First-principles data

VZn2Al in P4/mmm; revTPSS; net moment 0.00 μB/atom
GdAcUO6 in P2_1/m; DFT (r2SCAN); net moment 0.00 μB/atom
LuF3 (lutetium fluoride) in Pnma; DFT (r2SCAN); net moment 0.00 μB/atom
Ba2OTe in P4/nmm; r2SCAN+rVV10; net moment 0.00 μB/atom
Hg2OsO6 in P42/mnm; DFT (r2SCAN); net moment 0.00 μB/atom
LiCoP2O7 in P2_1/c; r2SCAN+U; net moment 0.00 μB/atom
La12YSn2VO24 in R-3; DFT (r2SCAN); net moment 0.00 μB/atom
Au2Nb4N3 in R-3m; DFT (r2SCAN); net moment 0.00 μB/atom